First-principles data

B3LYP-D4/C-PCM run on aqueous-phase oxidation of SiHF-Si at its Si-Si bond (edge site, H-passivated Si10 cluster, (100) model) by H2O2 with HCl, 3 additional explicit water molecules, 1 M preassociated etchant, single-step oxidation (remark: this method missed its lab check) finished: Gibbs energy rise at 25 °C (between the two points that set ωB97M-V's barrier) = 80.4 kJ/mol
PBEsol run on P21/c monoclinic phase of Hf0.5Zr0.5O2 with Ba dopants on 6.25% of cation sites and Nb co-dopants on 12.5%, no applied stress, one SQS realization with cell contents Hf13Zr13Nb4Ba2O64 (remark: not checked against measurements; the monoclinic phase is strongly distorted) finished: shortest edge of the pseudocubic cell = 5.163 Å, middle edge of the pseudocubic cell = 5.208 Å, longest edge of the pseudocubic cell = 5.310 Å